rev-vdW-DF2 run on a bilayer of α-In2Se3 (fourfold side down) on α-In2Se3 (fourfold side up) sliding from AcBbA BaAcB to AcBbA CbBaC stacking, sites lettered from the bottom, anions in capitals (remark: not checked against measurements; sensitive to the choice of valence shells; a change to the β form may be easier than sliding) finished: sliding barrier (out of AcBbA CbBaC stacking) = 26.33 meV per unit cell, sliding barrier per area (out of AcBbA CbBaC stacking) = 1.848 meV/Å², sliding barrier (out of AcBbA BaAcB stacking) = 15.79 meV per unit cell